Simulation summary

| compound | system | theory | remark | O vacancy filling energy relative to ½Cl2 (q = 0 empty, q = +1 filled, E_F at the CBM, negative if exothermic) [eV] | O vacancy filling energy relative to ½Cl2 (q = +2 empty, q = +1 filled, E_F at the CBM, negative if exothermic) [eV] |
|---|---|---|---|---|---|
| one Cl atom replacing one O atom in a-InGaZnO4 cooled at a rate of 3 K ps⁻¹ | O site, original bond lengths 1.99 Å (Zn), 2.03 Å (In), 2.05 Å (In) | HSE06 | a learned potential made the glass; not checked against measurements; one site in one model | -1.43 | -2.32 |